Mo₃SSe₄Te [Cm, monoclinic], -3.6% equibiaxial strain in (100) | GFN1-xTB (tight binding) (remark: doubtful: it relaxed to a cell whose proportions differ from the given one's by over 8%) | E(ε) − E(0) 20.43 meV per atom | mean in-plane stress σ_∥ (positive = tensile) -5.166 GPa
magnesium boronitride [P4/mmm, tetragonal], +3% equibiaxial strain in (001) | r²SCAN | E(ε) − E(0) 15.58 meV per atom | mean in-plane stress σ_∥ (positive = tensile) 7.580 GPa
HfNbRuZn [I4/mmm, tetragonal], +1.12% [001]/[110] shear strain | MACE-MPA-0 (machine-learned potential) (remark: doubtful: it relaxed to a cell whose proportions differ from the given one's by over 8%) | E(ε) − E(0) 0.269 meV per atom | shear component of the stress tensor 0.481 GPa
ordered PbCdS₁.₅Te₀.₅ [Pm, monoclinic], +4.5% uniaxial deformation along [010] | r2SCAN+SOC | E(ε) − E(0) 6.102 meV per atom | uniaxial normal stress (compression negative) 1.401 GPa
TiPd₇ [Fm-3m, cubic], +3% equibiaxial strain in (001) | PET-OMat-S (machine-learned potential) | E(ε) − E(0) 11.67 meV per atom | mean in-plane stress σ_∥ (positive = tensile) 4.081 GPa
cubic gallium mononitride, +3% equibiaxial strain in (110) | Stillinger-Weber (force field) | E(ε) − E(0) 24.69 meV per atom | mean in-plane stress σ_∥ (positive = tensile) 11.22 GPa
Li2TiN2 [P-3m1], +2.4% uniaxial strain along [1-100] | r2SCAN+D3(BJ)-ATM | E(ε) − E(0) 5.502 meV per atom | uniaxial normal stress (compression negative) 8.357 GPa
KCuCl₂ [I-42d, tetragonal], -0.75% equibiaxial strain in (001) | r²SCAN | E(ε) − E(0) 0.473 meV per atom | mean in-plane stress σ_∥ (positive = tensile) -0.419 GPa
ordered GaP₀.₂As₀.₂Sb₀.₆ [R3m, rhombohedral], +1.5% uniaxial deformation along [11-20] | PBEsol | E(ε) − E(0) 1.376 meV per atom | uniaxial normal stress (compression negative) 1.172 GPa
wurtzite BAs [P63mc], -4.5% uniaxial strain along [0001] | CHGNet 0.3.0 (machine-learned potential) | E(ε) − E(0) 14.06 meV per atom | uniaxial normal stress (compression negative) -7.103 GPa
ordered In₀.₅Ga₀.₅P₀.₅As₀.₅ [P3m1, trigonal], +1.6% equibiaxial strain in (10-10) | GFN1-xTB (tight binding) | E(ε) − E(0) 4.635 meV per atom | mean in-plane stress σ_∥ (positive = tensile) 1.889 GPa
sphalerite (zinc monosulfide), +2% equibiaxial strain in (110) | PET-MAD-S 1.6 (machine-learned potential) | E(ε) − E(0) 6.825 meV per atom | mean in-plane stress σ_∥ (positive = tensile) 2.764 GPa
ordered In₀.₂Ga₀.₈P₀.₂As₀.₈ [R3m, rhombohedral], +0.75% equibiaxial strain in (0001) | r2SCAN+D4 | E(ε) − E(0) 1.306 meV per atom | mean in-plane stress σ_∥ (positive = tensile) 1.192 GPa
boron nitride [P-6m2, hexagonal], -3% uniaxial deformation along [1-100] | rVV10 | E(ε) − E(0) 21.78 meV per atom | uniaxial normal stress (compression negative) -25.89 GPa
Sr₅MgO₆ [C2/m, monoclinic], +3% biaxial strain in (100), no Poisson relaxation | LDA | E(ε) − E(0) 20.86 meV per atom | mean in-plane stress σ_∥ (positive = tensile) 6.859 GPa
Zr₂N₂Te [P6₃/mmc, hexagonal], +2% equibiaxial strain in (0001) | PET-MAD-S 1.6 (machine-learned potential) | E(ε) − E(0) 11.13 meV per atom | mean in-plane stress σ_∥ (positive = tensile) 5.138 GPa